Simulation summary

compound & case & functional & lowest optical phonon at the zone centre (negative if imaginary) [cm⁻¹] \\
\hline
alpha-magnesium antimonide & ε_biax = -2.25% in the (0001) plane & DFT (LDA) & 80.95 \\